Computed values

At the r2SCAN meta-GGA level, tetragonal Ti<sub>2</sub>MnCoRh<sub>2</sub>Ga<sub>2</sub> [P-4m2] shows a bulk modulus of 162 GPa. According to r2SCAN+U, Sr3Mn2NbO9 [P-3m1] has a bulk modulus of 173 GPa. According to r2SCAN meta-GGA, cubic Ti<sub>6</sub>ZnBi [Pm-3] has a bulk modulus of 103 GPa. According to r2SCAN+U, cubic YCu<sub>3</sub>Ni<sub>4</sub>O<sub>12</sub> [Im-3] has a bulk modulus of 209 GPa. According to r2SCAN meta-GGA, hexagonal HfNiGa [P-62m] has a bulk modulus of 163 GPa. According to r2SCAN+rVV10, orthorhombic RbDy<sub>2</sub>Cl<sub>7</sub> [Pnma] has a bulk modulus of 24 GPa. According to r2SCAN meta-GGA, trigonal Pr<sub>4</sub>Mn<sub>2</sub>As<sub>5</sub> [P-3m1] has a bulk modulus of 73 GPa. According to r2SCAN+rVV10, orthorhombic InSn<sub>4</sub>Te<sub>5</sub> [Immm] has a bulk modulus of 46 GPa.